Simulation summary

Task: estimate the LAK on r2SCAN geometries result for an O atom (bonded to 1 In, 1 Ga and 1 Zn; 2.88 Å from the defect) at an O vacancy (charge 0; the missing O was bonded to 2 Ga and 1 Zn; nearest metals Zn at 1.5 Å, Ga at 1.5 Å, Ga at 2.6 Å, In at 3.3 Å and In at 3.8 Å) in amorphous InGaZnO4 of low density (5.24 g/cm³) (remark: such values missed their lab check; a learned potential made the glass; includes a lasting rearrangement of the glass).
Answer: quadrupole coupling C_Q of ¹⁷O 5.08 MHz